DFT results

At the r2SCAN with spin-orbit coupling level, Ca2PtHgAs2 (Pmmn) shows an E_inv (r2SCAN, negative for inverted bands) of -0.22 eV.

At the r2SCAN with spin-orbit coupling level, Ca2PbSnTeSe3 (Pmmm) shows an E_inv (r2SCAN, negative for inverted bands) of -0.58 eV.

At the r2SCAN with spin-orbit coupling level, AgAl4GeSb3 (P-43m) shows an E_inv (r2SCAN, negative for inverted bands) of -0.85 eV.